DFT results

Nb2MoN3 (space group P-6m2) by PBEsol => DOS within ~0.4 eV of EF 0.359 states/eV per atom